{"formula": "a-InGaZnO₄ obtained at a quenching rate of 3 K ps⁻¹", "case": "O atom (neighbours Ga at 1.82 Å (which has 4 O), Ga at 1.84 Å (4 O), In at 2.23 Å (6 O); 2.35 Å from the defect) at interstitial H (charge -1; as H on metal; nearest metals Ga at 1.6 Å, Zn at 2.0 Å, Ga at 2.7 Å, Ga at 2.8 Å and Zn at 3.0 Å)", "xc": "DFT (r2SCAN)", "remark": "not checked against measurements; a learned potential made the glass; usually not the lowest form at this charge; without the cell's charged background, about 0.2 eV higher per unit of positive charge; with the core hole its sign may differ", "initial-state O 1s binding energy relative to the average for oxygen in the defect-free film [eV]": -0.22, "O 1s BE shift (initial state only, same atom, defective minus pristine) [eV]": -1.21}